With SevenNet-0+D3(BJ) (machine-learned potential), we obtain for Ga2 S2 Se2 Zn1 in Cmm2 a lowest optical phonon at the zone centre (negative if imaginary) of 70.88 cm⁻¹.